Calculated properties

PET-OMat-S (machine-learned potential) run on CdPb3Sn2S6 (space group Pm), at 3 GPa finished: lowest optical phonon frequency at Γ (imaginary shown as negative) = 33.13 1/cm
HSE06 run on VGeO4 (space group I-4) finished: lowest optical phonon frequency at Γ (imaginary shown as negative) = 131.1 1/cm
PBEsol+SOC run on Cs3ClBr2 (space group P-3m1) finished: lowest optical phonon frequency at Γ (imaginary shown as negative) = 38.14 1/cm
SevenNet-0 (machine-learned potential) run on In5AsSb4 (space group I-4) finished: lowest optical phonon frequency at Γ (imaginary shown as negative) = 48.17 1/cm
r²SCAN run on Ti2FeIr2NiAl2 (space group P-4m2) finished: lowest optical phonon frequency at Γ (imaginary shown as negative) = 122.7 1/cm
PET-OMat-S (machine-learned potential) run on Pb2CdSeTe2 (space group Imm2) finished: lowest optical phonon frequency at Γ (imaginary shown as negative) = -28.64 1/cm
SOGGA run on MgZn2S2Se (space group I-4m2) finished: lowest optical phonon frequency at Γ (imaginary shown as negative) = 71.37 1/cm, average ε_∞ = 5.739, static refractive index n(0) averaged over directions = 2.396
r²SCAN run on PtAu4 (space group I4/m), -1.5% biaxial strain parallel to (100) finished: lowest optical phonon frequency at Γ (imaginary shown as negative) = 75.29 1/cm
r²SCAN run on ZnZrO3 (space group R3c) finished: lowest optical phonon frequency at Γ (imaginary shown as negative) = 89.56 1/cm, average ε_∞ = 4.580, static refractive index n(0) averaged over directions = 2.140, optical anisotropy Δn (n_e − n_o) = -0.038
PET-OMat-S (machine-learned potential) run on MoRuIrO6 (space group P3m1), -1% biaxial strain in the (0001) plane finished: lowest optical phonon frequency at Γ (imaginary shown as negative) = 144.6 1/cm
PET-OMAD-S (machine-learned potential) run on AsAlNP (space group P222_1) finished: lowest optical phonon frequency at Γ (imaginary shown as negative) = -262.6 1/cm
PET-OMat-S (machine-learned potential) run on Cs2Al2P2S (space group C2/m), +1% biaxial strain parallel to (001) finished: lowest optical phonon frequency at Γ (imaginary shown as negative) = 45.66 1/cm
LDA run on YAgGe2S4 (space group P2/m) finished: lowest optical phonon frequency at Γ (imaginary shown as negative) = -33.39 1/cm
GGA-PBEsol run on GaAl5P5As (space group Cm), +1% biaxial strain parallel to (001) finished: lowest optical phonon frequency at Γ (imaginary shown as negative) = 80.73 1/cm, average ε_∞ = 8.948, static refractive index n(0) averaged over directions = 2.991
GGA-PBEsol run on half-Heusler TiIrSb (space group F-43m) finished: lowest optical phonon frequency at Γ (imaginary shown as negative) = 194.6 1/cm, average ε_∞ = 18.03, static refractive index n(0) averaged over directions = 4.246, optical anisotropy Δn (n_e − n_o) = 0.000
HSE06 run on LaNiO2 (space group P4/mmm), -2.4% biaxial strain parallel to (001) (remark: doubtful) finished: lowest optical phonon frequency at Γ (imaginary shown as negative) = -191.8 1/cm